Calculations on Li1 Sb1 Sr1(001) (space group No. 62) (outermost layer Sr, subsurface Sb) with r2SCAN+rVV10 yield an energy separation of unfilled surface states below the conduction-band bottom of 0.27 eV and a mean tensile surface stress (τ_11 + τ_22)/2 of 0.1 N/m.
Calculations on the (111) surface of NiGaCr4Se8 (space group F-43m) (ending in Cr over Ni, from the bulk band edges) with HSE06 yield a valence band maximum below the vacuum level of 4.37 eV.
Calculations on Cu2 Mn1 S8 Ti3(0001) (space group No. 166) (outermost layer a half layer of Mn, subsurface Cu) with r2SCAN yield a local magnetic moment of the topmost Mn atoms of 3.98 μB.
With r2SCAN with HSE06 band edges, we obtain for Be at the B position in B1 Cl2 O3 Rb1 Zn2 (space group No. 155) (in the growth that favours it most) (remark: further charges may be stable) a defect formation energy ΔH_D,q (q = +1, E_F = E_V) of 3.04 eV, a defect formation energy ΔH_D,q (q = 0, E_F = E_V) of 2.18 eV and a defect formation energy ΔH_D,q (q = -1, E_F = E_V) of 4.28 eV.
Calculations on As2 Se3(001) (space group No. 12) (outermost layer As, subsurface Se, from the bulk band edges) with HSE06 yield a valence band maximum below the vacuum level of 5.04 eV.
Calculations on Ba1 Mn1 O4 Rb1(101) (space group No. 62) (outermost layer 2 O, subsurface Rb, from the bulk band edges) with HSE06 yield a valence band maximum below the vacuum level of 5.43 eV.
Calculations on the (010) surface of Ca3Au2Bi2 (space group Cmmm) (ending in Bi over Ca) with r2SCAN+rVV10 yield a work function φ of 4.34 eV.
With r2SCAN, we obtain for a neutral P vacancy defect in N7 P3 Sr3 (space group No. 13) (site 2f at 0.5 0.13 0.25, P-rich) an E_form of 7.85 eV.
With r2SCAN, we obtain for the (111) surface of Sr2GeO4 (space group Fddd) (ending in Sr over O) a surface energy of 0.73 J/m2.
Calculations on a Zn interstitial in As2 K4 Zn1 (space group No. 166) (in the growth that favours it most) with r2SCAN+rVV10 with HSE06 band edges (remark: further charges may be stable) yield a midgap formation energy of 1.15 eV.
With r2SCAN+rVV10 with HSE06 band edges, we obtain for Se at the As position in As1 In1 S3 (space group No. 36) (in the growth that favours it most) (remark: further charges may be stable) a defect formation energy ΔH_D,q (q = +1, E_F = E_V) of 0.28 eV, a defect formation energy ΔH_D,q (q = 0, E_F = E_V) of 0.98 eV and a defect formation energy ΔH_D,q (q = -1, E_F = E_V) of 1.60 eV.
Calculations on a Zn-on-Ta antisite in N3 Ta1 Zn2 (space group No. 36) with r2SCAN with HSE06 band edges yield a (2+/3+) thermodynamic transition level above the valence band edge of 0.62 eV, a (2+/3+) thermodynamic transition level below the conduction band edge of 2.88 eV, a (3-/2-) thermodynamic transition level above the valence band edge of 2.34 eV and a (3-/2-) thermodynamic transition level below the conduction band edge of 1.16 eV.
Calculations on the (011) surface of Ba2Cd(HPO4)2(H2PO4)2 (space group P21/c) (ending in H (out of BaHO2) over BaO2 (out of BaHO2) and HO) with r2SCAN yield a mean tensile surface stress (τ_11 + τ_22)/2 of 0.4 N/m.
Calculations on an As interstitial in As2 Mg2 Sr1 (space group No. 164) (in the growth that favours it most) with r2SCAN+rVV10 with HSE06 band edges (remark: further charges may be stable) yield a defect formation energy ΔH_D,q (q = +3, E_F = E_V) of 1.26 eV, a defect formation energy ΔH_D,q (q = +2, E_F = E_V) of 1.48 eV, a defect formation energy ΔH_D,q (q = +1, E_F = E_V) of 1.89 eV, a defect formation energy ΔH_D,q (q = 0, E_F = E_V) of 2.84 eV, a defect formation energy ΔH_D,q (q = -1, E_F = E_V) of 3.94 eV and a defect formation energy ΔH_D,q (q = -2, E_F = E_V) of 6.15 eV.
Calculations on Li at the Mg position in Mg2 Sb2 Sr1 (space group No. 164) (in the growth that favours it most) with r2SCAN+rVV10 with HSE06 band edges yield a defect formation energy ΔH_D,q (q = 0, E_F = E_V) of 0.67 eV and a defect formation energy ΔH_D,q (q = -1, E_F = E_V) of 0.70 eV.
With r2SCAN with HSE06 band edges, we obtain for Dy at the Sc position in MgSc2Se4 spinel (in the growth that favours it most) a midgap formation energy of 0.14 eV.
Calculations on N at the O position in Ga2 Ge2 O8 Sr1 (space group No. 14) (site 4e at 0.26 0.63 0.0) with r2SCAN with HSE06 band edges yield an acceptor ionization energy (1-/0) of 3.00 eV and a (1-/0) thermodynamic transition level below the conduction band edge of 2.14 eV.
With r2SCAN with HSE06 band edges, we obtain for a B vacancy defect in B2 Ba2 Mg1 O6 (space group No. 166) (in the growth that favours it most) (remark: further charges may be stable) a midgap formation energy of 0.71 eV.
With DD-RSH-CAM, we obtain for an O vacancy defect in Cd(CH4N2S)2(SCN)2·2H2O (space group No. 2) (remark: further charges may be stable) a (0/2+) thermodynamic transition level above the valence band edge of 1.74 eV and a (0/2+) thermodynamic transition level below the conduction band edge of 4.72 eV.
Calculations on CuAl2-type FeSn2(110) (outermost layer Sn, subsurface 2 Fe and, on the other side, outermost layer 2 Sn, subsurface Sn) with r2SCAN yield an average surface energy of the two slab faces of 0.78 J/m2 and a tensile surface stress averaged over both faces and all in-plane directions of 1.5 N/m.
With r2SCAN with HSE06 band edges, we obtain for F at the Te position in S1 Te1 Zn2 (space group No. 8) (site 2a at 0.43 0 0.79, in the growth that favours it most) a midgap formation energy of 1.19 eV.
With r2SCAN, we obtain for H6 Os1 Sr2(331) (space group No. 225) (outermost layer 2 H, subsurface SrH, from the bulk band edges) a valence band maximum below the vacuum level of 4.08 eV.
With r2SCAN, we obtain for the (101) surface of MnCo4Ge6 (space group I-42m) (ending in half a plane of MnGe over Ge) a mean tensile surface stress (τ_11 + τ_22)/2 of 0.7 N/m.
Calculations on the (10-10) surface of SrSbAsO6 (space group P312) (ending in 2 O over As, from the bulk band edges) with r2SCAN yield a valence band maximum below the vacuum level of 8.89 eV.